{"compound": "URhGa5 intermetallic", "space_group": "P4/mmm", "method": "DFT-r2SCAN", "uranium 6d density of states at the Fermi energy per eV per uranium atom": 0.28, "uranium 5f density of states at the Fermi energy per eV per uranium atom": 1.10, "rhodium 4d density of states at the Fermi energy per eV per rhodium atom": 0.24, "gallium 4s density of states at the Fermi energy per eV per gallium atom": 0.025, "gallium 4p density of states at the Fermi energy per eV per gallium atom": 0.17}
{"compound": "scandium niobium carbide (Sc12NbC7)", "space_group": "R-3", "method": "DFT-r2SCAN", "scandium 3d density of states at the Fermi energy per eV per scandium atom": 0.63, "niobium 4d density of states at the Fermi energy per eV per niobium atom": 0.75, "carbon 2p density of states at the Fermi energy per eV per carbon atom": 0.082}
{"compound": "Sc4BiSe2", "space_group": "Cmcm", "method": "DFT-r2SCAN", "scandium 3d density of states at the Fermi energy per eV per scandium atom": 0.85, "bismuth 6s density of states at the Fermi energy per eV per bismuth atom": 0.005, "bismuth 6p density of states at the Fermi energy per eV per bismuth atom": 0.063, "selenium 4p density of states at the Fermi energy per eV per selenium atom": 0.035}
{"compound": "yttrium rhodium iridium germanide (Y2RhIr4Ge3)", "space_group": "P-4m2", "method": "DFT-r2SCAN", "yttrium 4d density of states at the Fermi energy per eV per yttrium atom": 0.42, "rhodium 4d density of states at the Fermi energy per eV per rhodium atom": 1.00, "iridium 5d density of states at the Fermi energy per eV per iridium atom": 0.33, "germanium 4s density of states at the Fermi energy per eV per germanium atom": 0.062, "germanium 4p density of states at the Fermi energy per eV per germanium atom": 0.20}
{"compound": "MgInGaSn intermetallic", "space_group": "F-43m", "method": "DFT-r2SCAN", "indium 5s density of states at the Fermi energy per eV per indium atom": 0.071, "indium 5p density of states at the Fermi energy per eV per indium atom": 0.36, "gallium 4s density of states at the Fermi energy per eV per gallium atom": 0.085, "gallium 4p density of states at the Fermi energy per eV per gallium atom": 0.17, "tin 5s density of states at the Fermi energy per eV per tin atom": 0.046, "tin 5p density of states at the Fermi energy per eV per tin atom": 0.28}
{"compound": "Ni5Ir2Zn", "space_group": "Fmm2", "method": "DFT-r2SCAN", "nickel 3d density of states at the Fermi energy per eV per nickel atom": 1.22, "iridium 5d density of states at the Fermi energy per eV per iridium atom": 1.13, "zinc 3d density of states at the Fermi energy per eV per zinc atom": 0.011}
{"compound": "LiIr5Be6", "space_group": "Immm", "method": "DFT-r2SCAN", "iridium 5d density of states at the Fermi energy per eV per iridium atom": 0.46}
{"compound": "La6Rh3Sn intermetallic", "space_group": "P21/m", "method": "DFT-r2SCAN", "lanthanum 5d density of states at the Fermi energy per eV per lanthanum atom": 0.82, "lanthanum 4f density of states at the Fermi energy per eV per lanthanum atom": 0.073, "rhodium 4d density of states at the Fermi energy per eV per rhodium atom": 0.11, "tin 5s density of states at the Fermi energy per eV per tin atom": 0.014, "tin 5p density of states at the Fermi energy per eV per tin atom": 0.36}
{"compound": "TaNb14Pt intermetallic", "space_group": "Cmmm", "method": "DFT-r2SCAN", "tantalum 5d density of states at the Fermi energy per eV per tantalum atom": 0.98, "niobium 4d density of states at the Fermi energy per eV per niobium atom": 0.93, "platinum 5d density of states at the Fermi energy per eV per platinum atom": 0.25}
{"compound": "NiSiAsP2", "space_group": "Cm", "method": "DFT-r2SCAN", "nickel 3d density of states at the Fermi energy per eV per nickel atom": 0.50, "silicon 3p density of states at the Fermi energy per eV per silicon atom": 0.086, "arsenic 4s density of states at the Fermi energy per eV per arsenic atom": 0.091, "arsenic 4p density of states at the Fermi energy per eV per arsenic atom": 0.17, "phosphorus 3p density of states at the Fermi energy per eV per phosphorus atom": 0.18}
{"compound": "AuZnBi intermetallic", "space_group": "R-3m", "method": "r2SCAN+rVV10", "gold 5d density of states at the Fermi energy per eV per gold atom": 0.080, "zinc 3d density of states at the Fermi energy per eV per zinc atom": 0.009, "bismuth 6s density of states at the Fermi energy per eV per bismuth atom": 0.027, "bismuth 6p density of states at the Fermi energy per eV per bismuth atom": 0.73}
{"compound": "calcium copper silicide (Ca2Cu3Si5)", "space_group": "Ibam", "method": "DFT-r2SCAN", "calcium 3d density of states at the Fermi energy per eV per calcium atom": 0.15, "copper 3d density of states at the Fermi energy per eV per copper atom": 0.088, "silicon 3p density of states at the Fermi energy per eV per silicon atom": 0.21}
{"compound": "Sc6SiBi2", "space_group": "P-62m", "method": "DFT-r2SCAN", "scandium 3d density of states at the Fermi energy per eV per scandium atom": 1.00, "silicon 3p density of states at the Fermi energy per eV per silicon atom": 0.083, "bismuth 6s density of states at the Fermi energy per eV per bismuth atom": 0.003, "bismuth 6p density of states at the Fermi energy per eV per bismuth atom": 0.078}
{"compound": "Zn5Al2", "space_group": "P4/mbm", "method": "DFT-r2SCAN", "zinc 3d density of states at the Fermi energy per eV per zinc atom": 0.011, "aluminum 3p density of states at the Fermi energy per eV per aluminum atom": 0.31}
{"compound": "Cu2IrIn", "space_group": "P4/mmm", "method": "DFT-r2SCAN", "copper 3d density of states at the Fermi energy per eV per copper atom": 0.065, "iridium 5d density of states at the Fermi energy per eV per iridium atom": 0.48, "indium 5s density of states at the Fermi energy per eV per indium atom": 0.076, "indium 5p density of states at the Fermi energy per eV per indium atom": 0.24}
{"compound": "cerium protactinium uranium nitride (Ce4Pa3UN8)", "space_group": "R-3m", "method": "DFT-r2SCAN", "nitrogen 2p density of states at the Fermi energy per eV per nitrogen atom": 0.028}